Computed values

## CaRu₂SiGe (I4mm, tetragonal), on the lattice of CaCo2SiGe
GGA-PBEsol results
intrinsic resistivity at 300 K: 20.4 micro-ohm cm